First-principles data

At the LAK level, ordered Cu2ZnSi0.5Ge0.5S4 in Amm2, orthorhombic shows a hole eff. mass (directional harmonic avg.) of 0.608 m_0. At the HSE06 level, TiMoAuAl5 in Pmm2 shows a volume of 15 A^3/atom. According to MVS, ordered Mg0.4Zn0.6S in Imm2, orthorhombic (+1% uniaxial strain along [010]) has a hole eff. mass (directional harmonic avg.) of 0.595 m_0. At the rSCAN level, Zr2GeAsTe2 in P-4m2 shows a DOS near E_F (about ±0.2 eV) of 0.306 states/eV per atom.